DFT results

## non-crystalline O0.6667Hf0.1667Si0.1667, bismuth on the hafnium site, mean value for the sites sampled
HSE06 hybrid DFT results
remark: this method missed its lab check; a learned potential made the glass; only 2 of 6 sites gave a value
vertical (Franck–Condon) 0 → +1 transition level above the VBM: 0.13 eV
vertical charge transition level below the CBM, charge 0 to +1: 5.85 eV

## non-crystalline As50Se34Te16
r2SCAN meta-GGA results
remark: a learned potential made the glass
static k value: 13.119